When cubic W-Re compound W3Re (No. 223) is calculated with DFT (PBEsol), the lattice parameter along the a axis is 4.997 Å, the density is 19.64 g/cm3, the mean NN distance is 2.572 Å, the minimum first-shell distance around W is 2.499 Å and the longest W bond length in the first coordination shell is 3.060 Å. When W3Re (A15, Pm-3n) is measured, a = 5.018 Å (film).
When trigonal B2 N1 P1 (No. 156) (P = 1.5 GPa) is calculated with PBE+D3(BJ), the average DOS within approximately ±0.4 eV of the Fermi level is 0.216 states/eV per atom.
We ran revPBE+D3(BJ) on wurtzite AlAs (P63mc) (+1% biaxial strain in the (0001) plane) and found that its E_strain is 2.334 meV atom⁻¹ and its mean in-plane stress σ_∥ (positive = tensile) is 1.674 GPa.
When cubic gallium antimonide (No. 205) is calculated with DFT (PBEsol), the volume per atom is 26.0 Å^3/atom.
When cubic gadolinium platinum germanide Gd3Pt4Ge4 (No. 217) is calculated with PBE+U, the largest on-site spin moment is 6.970 Bohr magnetons.
When InGaO3 (R3c) is calculated with SevenNet-l3i5 (machine-learned potential) (remark: without LO-TO splitting), the ω_max(Γ) is 604 cm⁻¹.
When trigonal C1 Hf1 N1 Nb1 (No. 156) is calculated with PET-OMat-S (machine-learned potential), the G_Hill is 134.0 GPa, the VRH Young's modulus is 341.3 GPa, the elastic modulus C11 is 471.1 GPa, the elastic modulus C12 is 147.0 GPa, the elastic modulus C13 is 129.0 GPa and the elastic modulus C33 is 508.6 GPa.
We ran DFT (PBE) on rhombohedral C1 Hf1 Se1 Zr1 (No. 160) (+2.4% biaxial strain in (0001), no Poisson relaxation) (remark: doubtful: it includes the strain energy of another functional's geometry) and found that its E_strain is -4.550 meV atom⁻¹.
We ran DFT (PBE) on monoclinic Ge5 Si1 Ta1 W2 (No. 8) (remark: doubtful: it includes the strain energy of another functional's geometry) and found that its ΔE_f is -0.04 eV atom⁻¹.
We ran DFT (PBE) on Zn4SSeTe2 (Pm) and found that its average Zn-site bond length (4 nearest neighbors) is 2.557 Å.
We ran DFT-LDA on rhombohedral Cu-In compound CuIn (No. 166) and found that its average DOS within approximately ±0.2 eV of the Fermi level is 0.359 states/eV per atom and its average Fermi velocity is 12.09 10⁵ m/s.
When Pb3C2Ge (P3m1) is calculated with PET-MAD-S 1.6 (machine-learned potential), the softest optical mode frequency at q = 0 (negative if unstable) is 33.36 cm⁻¹.
We ran optB88-vdW on trigonal Mo1 S2 Se2 W1 (No. 156) (under biaxial strain of +0.5% in the (0001) plane) and found that its electron effective mass is 0.54 m_0.
We ran SevenNet-0 (machine-learned potential) on tetragonal Ge1 Mo1 Si7 W3 (No. 107) (+3% biaxial strain in (110), no Poisson relaxation) and found that its E_strain is 34.68 meV atom⁻¹ and its mean in-plane stress σ_∥ (positive = tensile) is 12.29 GPa.
When rhombohedral ordered W0.75Mo0.25O3 (No. 148) (under biaxial strain of +2% in the (11-20) plane) is calculated with DFT (PBE), the theoretical lowest direct bandgap is 0.362 eV.
We ran DFT (PBE) on cubic zirconium carbide (No. 225) (using the ZrN cell parameters) and found that its Poisson's ratio ν_H in the Hill approximation is 0.229, its longitudinal wave speed c_L in a polycrystal is 8.833 km/s, its shear sound speed (polycrystalline) is 5.236 km/s and its elastic-constant Debye temperature T_D is 749.8 K. When unstrained ZrC (Fm-3m) is measured, the Poisson's ratio is 0.19 (298 K) and the longitudinal speed of sound is 8.24 km/s (298 K). When unstrained ZrC (NaCl type, Fm-3m) is measured, the Debye temperature is 690 K (from elastic constants).